Computed values

Crystal & Method & Remark & log10 per-collision reaction probability (upper bound, 100 °C, high-pressure limit) & log10 per-collision reaction probability (upper bound, 200 °C, high-pressure limit) & log10 per-collision reaction probability (upper bound, 300 °C, high-pressure limit) & log10 per-collision reaction probability (upper bound, 400 °C, high-pressure limit) \\
\hline
ScBr$_{3}$ + SiHCl$_{3}$ → Sc(SiCl$_{3}$)Br$_{2}$ + HBr (silylation, gas phase) & collision-limit rate theory on ωB97M-V//ωB97X-D3(BJ) & not checked against measurements; no saddle was found, and the real rate may be far lower; an atom bridges the metal and another atom in the product & -20.7 & -16.5 & -13.7 & -11.8 \\
gas-phase formation of NbClI$_{4}$ and Al(CH$_{3}$)$_{2}$I from NbI$_{5}$ and Al(CH$_{3}$)$_{2}$Cl via ligand exchange & collision-limit rate theory on ωB97M-V//ωB97X-D3(BJ) & not checked against measurements; no saddle was found, and the real rate may be far lower; one step's saddle wasn't found in DFT & -0.2 & -0.2 & -0.2 & -0.1 \\